Simulation summary

Sr3Pd4Sb4 (space group Pmmm), neutral Sr vacancy (12-fold site), 33-atom cell, from the pure elements by r²SCAN → defect formation energy 3.89 eV